DFT results

- Ge₂ScY in Amm2, No. 38: r2SCAN formation energy from the elements -0.91 eV atom⁻¹
- AlC2O3 in C2/m: r2SCAN+rVV10 formation energy from the elements -1.54 eV atom⁻¹
- AgNO₃ in P-42₁m, No. 113: r2SCAN+rVV10 formation energy from the elements -0.31 eV atom⁻¹; vs experiment: AgNO3 (Pbca): formation enthalpy = -124.39 kJ/mol (298.15 K)
- F₄H₃NO in R3, No. 146: rev-vdW-DF2 formation energy from the elements -1.24 eV atom⁻¹
- Bi₂Ga₂Te₅ in P-3m1, No. 164: r2SCAN+D4 formation energy from the elements -0.32 eV atom⁻¹
- Ba2Cu2ThS5 in C2/m: r2SCAN formation energy from the elements -1.81 eV atom⁻¹
- LiP₄Ti₃ in C2/m, No. 12: r2SCAN formation energy from the elements -1.06 eV atom⁻¹
- BaN₃Re in R3m, No. 160: r2SCAN formation energy from the elements -0.57 eV atom⁻¹
- AlGaHLa in P3m1, No. 156: r2SCAN formation energy from the elements -0.68 eV atom⁻¹
- Cd₂InSr in I4/mcm, No. 140: r2SCAN formation energy from the elements -0.24 eV atom⁻¹
- La4P3Se in Pm-3m: r2SCAN+rVV10 formation energy from the elements -1.98 eV atom⁻¹
- CuKTe₃Ti in Cmcm, No. 63: r2SCAN+rVV10 formation energy from the elements -0.79 eV atom⁻¹